Calculated properties

Ge (germanium) (Fd-3m), N_Ge at the (111) extrinsic stacking fault, defect charge 0, associated charge carrier included, high-doping limit
functional: r2SCAN (VASP)
remark: not checked against measurements
segregation energy at the site closest to the fault plane (negative = bound): -0.033 eV
ΔE_seg (most favorable site near the fault, negative = segregation favored): -0.050 eV

CH2N(CH2)CHC* -> CH2N(CH)CHC* + H* on δ-Ni2Si(100) with Ni termination, in the b < a < c setting
functional: rev-vdW-DF2
remark: this method missed its lab check
forward barrier Ea,fwd, referenced to the adsorbed reactant: 0.80 eV